DFT (r2SCAN) run on Zn2Pd5Ca2Sb (space group P4/mbm, no. 127) finished: real part of the relative permittivity at 633 nm = -7.0, imaginary part of the dielectric function at 633 nm = 18
DFT (r2SCAN) run on Ca2Ag3AuAl4 (space group P-4m2) finished: real part of the relative permittivity at 633 nm = -13, imaginary part of the dielectric function at 633 nm = 15
DFT (r2SCAN) run on NiZrC (space group P-62m, no. 189) finished: real part of the relative permittivity at 633 nm = 12, imaginary part of the dielectric function at 633 nm = 17
DFT (r2SCAN) run on Rh9Y4Si5 (space group R-3m, no. 166) finished: real part of the relative permittivity at 633 nm = -2.4, imaginary part of the dielectric function at 633 nm = 21